We ran PET-OMat-S (machine-learned potential) on ScPdPtZn (F-43m) and found that its formation energy is -0.9 eV atom⁻¹.
We ran DFT-HSE06 on InGa3AlAs2Sb3 (Cm) (at p = 4.5 GPa) and found that its a-axis lattice constant is 13.78 Å, its cell parameter along the b axis is 4.170 Å, its length of lattice vector c is 10.26 Å, its density is 5.598 g/cc, its mean nearest-neighbor separation is 2.509 Å and its shortest bond length from In to its first coordination sphere is 2.717 Å.
We ran DFT-PBEsol on MgAg2SnTe4 (I-42m) and found that its formation energy is -0.3 eV atom⁻¹.
We ran DFT-PBEsol on Al3BN2P2 (P3m1) and found that its formation energy is -0.7 eV atom⁻¹.